With r²SCAN, we obtain for a random alloy of Ir0.5Rh0.5Ge in Pnma a mixing energy of -6.3 meV/atom, an interaction parameter of -0.050 eV per shared site, a density of 11.9 g/cm³ and a volume above Vegard's law of -0.1 %. With r2SCAN with HSE06 band edges, we obtain for tetragonal zirconium oxide a p type limit above valence band of 1.96 eV. With r2SCAN+rVV10 with HSE06 band edges, we obtain for a substitutional F impurity at the S site in Ag3 S4 Ta1 in P$\bar{4}$3m a transition level above valence band (+1/0) of 1.66 eV, a transition level below conduction band (+1/0) of 1.12 eV, a transition level above valence band (0/-1) of 1.72 eV and a transition level below conduction band (0/-1) of 1.06 eV. Calculations on F on O's site in V2O3(SeO3)2 in P21/c (site 4e at 0.06 0.54 0.84, in the growth that favours it most) with r2SCAN+rVV10 with HSE06 band edges (remark: further charges may be stable) yield a formation energy with Fermi level in mid gap of -0.14 eV. Calculations on a random substitutional alloy of Ni$_{0.75}$Nb$_{2.25}$P in I$\bar{4}$ with r²SCAN yield an energy of formation of -0.6 eV/atom. With r2SCAN with HSE06 band edges, we obtain for a vacancy on the H sublattice in β-sodium tetrahydridoborate in P4$_2$/nmc (reservoirs: phases into which the host would decompose) a formation energy with Fermi level at valence band top (charge +1) of -2.63 eV and a formation energy with Fermi level at valence band top (charge 0) of 1.39 eV. With r2SCAN with HSE06 band edges, we obtain for a substitutional N impurity at the P site in Ca1 In2 P2 in P6$_3$/mmc a transition level above valence band (0/-1) of 0.99 eV, a transition level below conduction band (0/-1) of 0.13 eV, a transition level above valence band (-1/-2) of 1.10 eV and a transition level below conduction band (-1/-2) of 0.02 eV. Calculations on a substitutional Tb impurity at the Sr site in ordered Ba$_{0.25}$Sr$_{0.75}$O in Cmmm (2b site (0.5, 0, 0), under growth conditions most favorable to the defect) with r2SCAN with HSE06 band edges yield a formation energy with Fermi level at valence band top (charge +1) of -3.67 eV and a formation energy with Fermi level at valence band top (charge 0) of 0.49 eV. With r2SCAN+rVV10, we obtain for the calcium diantimonide (10$\bar{1}$) surface in P2$_1$/m (top layer Ca, then Sb) a work function of 3.5 eV. Calculations on the Fe1 Pt5 (131) surface in Cmmm (top layer Fe1 Pt5, then Fe1 Pt5) with r²SCAN yield an outer atoms move out from slab middle (Pt) of -0.01 Å and an outer atoms move out from slab middle (Fe) of -0.10 Å. Calculations on a neutral vacancy on the Mn sublattice in L12 MnPt$_3$ (under manganese-rich conditions) with r²SCAN yield a defect formation energy of 2.9 eV. With HSE, we obtain for a substitutional S impurity at the N site in Ba2 N3 V1 in Cmce (Wyckoff site 8f, x = 0, y = 0.1, z = 0.37) (remark: further charges may be stable) a transition level above valence band (+1/0) of 1.85 eV and a transition level below conduction band (+1/0) of 0.56 eV. With r²SCAN, we obtain for the Ba1 Ni9 P5 (0001) surface in P6$_3$/mmc (top layer half a plane of Ba, then P) an outer atoms move out from slab middle (Ba) of -0.04 Å. Calculations on the Ba6 Ni5 O15 (11$\bar{2}$0) surface in R32 (top layer 2 Ba, then BaO$_2$ and, on the other side, top layer 3 Ba, then 3 O) with r2SCAN+U yield a mean surface energy of 0.81 J/m², a filled surface states above valence top of 0.46 eV and a mean tensile surface stress averaged over directions of 1.7 N/m. Calculations on the tavorite iron(III) sulfate fluoride (11$\bar{1}$) surface in C2/c (top layer O, then S, O and 2 O) with r2SCAN+U yield an outer atoms move out from slab middle (O) of 0.02 Å. With DD-RSH-CAM, we obtain for S on Ge's site in GeSb4S7 in P21/m (remark: further charges may be stable) a transition level above valence band (+2/0) of 0.37 eV and a transition level below conduction band (+2/0) of 1.24 eV. Calculations on a substitutional Co impurity at the Sn site in wurtzite-stannite copper cadmium tin sulphide (in the growth environment that most promotes this defect) with r2SCAN with HSE06 band edges yield a formation energy with Fermi level at valence band top (charge -1) of 1.59 eV and a formation energy with Fermi level at valence band top (charge -2) of 2.75 eV. Calculations on a substitutional S impurity at the N site in C$_2$H$_9$BKN in P2$_1$/c with r2SCAN+rVV10 with HSE06 band edges yield a unpaired electrons (charge +1) of 0.00, a unpaired electrons (charge 0) of 1 and a unpaired electrons (charge -1) of 0.00. Calculations on the H interstitial in ordered Hg$_{0.25}$Cd$_{0.75}$S in P$\bar{4}$3m with DD-RSH-CAM yield a transition level above valence band (+1/0) of 2.10 eV and a transition level below conduction band (+1/0) of 0.01 eV. Calculations on the Hf self-interstitial in Hf2 N2 S1 in Immm with r2SCAN with HSE06 band edges (remark: further charges may be stable) yield a transition level above valence band (+4/+3) of 0.99 eV, a transition level below conduction band (+4/+3) of 2.22 eV, a transition level above valence band (+3/+2) of 1.31 eV, a transition level below conduction band (+3/+2) of 1.90 eV, a transition level above valence band (+2/+1) of 2.19 eV and a transition level below conduction band (+2/+1) of 1.02 eV. With HSE, we obtain for a substitutional O impurity at the As site in As1 P1 Sn1 Zn1 in I2$_1$2$_1$2$_1$ a transition level above valence band (+1/-1) of 0.72 eV and a transition level below conduction band (+1/-1) of 0.42 eV. With HSE, we obtain for an Y–Mg defect pair (Y$_\text{Hf}$–Mg$_\text{Hf}$) in m-hafnium dioxide (remark: the host may rearrange around Mg_Hf–Y_Hf(+2); the host may rearrange around Mg_Hf(+2); the host may rearrange around Y_Hf(+1)) a binding energy (positive if they attract) (Fermi level at the host's own trapped hole's level) of 0.73 eV. With r²SCAN, we obtain for the Ga1 Sn3 Zr5 (10$\bar{1}$1) surface in P6$_3$/mcm (top layer half a plane of Zr$_2$Ga, then Sn) a tensile surface stress averaged over directions of 1.8 N/m. Calculations on the tetragonal pentamolybdenum trisilicide (110) surface in I4/mcm (top layer half a plane of Si, then 2 Mo) with r²SCAN yield an outer atoms move out from slab middle (Si) of -0.07 Å. With r²SCAN, we obtain for the titanium(II) oxide (11$\bar{2}$0) surface in P$\bar{6}$2m (top layer 2 O, then O) a work function of 4.5 eV. When TiO (phase not stated) is measured, the work function is 4.7 eV (photoemission spectroscopy). Calculations on the cubic niobium stannide (100) surface (top layer half a plane of Nb, then Nb$_2$Sn) with r²SCAN yield a tensile surface stress averaged over directions of 2.5 N/m. With r²SCAN, we obtain for the Gd2 O11 Ti4 (001) surface in C2/c (top layer 2 O, then GdTiO) a moment within spheres of topmost atoms (Gd) of 6.82 μB. Calculations on the Ba2 O3 Sr1 (10$\bar{1}$1) surface in P$\bar{3}$m1 (top layer half a plane of Ba, then O and Ba, from the bulk band edges) with r²SCAN yield an ionization energy of 3.0 eV. Calculations on a substitutional Zr impurity at the Sc site in pretulite (scandium(III) phosphate) (in the growth environment that most promotes this defect) with r2SCAN with HSE06 band edges yield a formation energy with Fermi level in mid gap of -0.61 eV. With r²SCAN, we obtain for Nb as a dilute alloying solute in fct iron platinum (remark: it replaces Fe; with a chemical potential of -0.43 eV for the replaced atom) a heat of solution from its element of -1.32 eV. With HSE, we obtain for the Ca3 Li1 O6 Os1 (10$\bar{1}$1) surface in R$\bar{3}$c (top layer half a plane of LiCa, then O, from the bulk band edges) an ionization energy of 4.8 eV. With r2SCAN+rVV10, we obtain for Ba4 Te3 in R$\bar{3}$m an energy of formation of -1.8 eV/atom.